Simulation summary

r2SCAN+rVV10 gives a freestanding polar orthorhombic (Pmn2_1) HfO2 (101) slab with 6 cation layers (indexed to 3.4 Å × 5.1 Å × 3.8 Å, 1 H2O on each surface per 26 Å² of cell area, surfaces labelled according to the as-cut polarization) (remark: not checked against measurements; the film left that phase as it relaxed, and what it became depends on the search) a deviation of the cation interplanar spacing d_1,2 from its bulk value (planes indexed from the surface with positive polarization charge) of 3.0 %, a deviation of the cation interplanar spacing d_2,3 from its bulk value (planes indexed from the surface with positive polarization charge) of 2.7 %, a deviation of the cation interplanar spacing d_3,4 from its bulk value (planes indexed from the surface with positive polarization charge) of 2.4 %, a deviation of the cation interplanar spacing d_4,5 from its bulk value (planes indexed from the surface with positive polarization charge) of 2.5 % and a deviation of the cation interplanar spacing d_5,6 from its bulk value (planes indexed from the surface with positive polarization charge) of 1.9 %.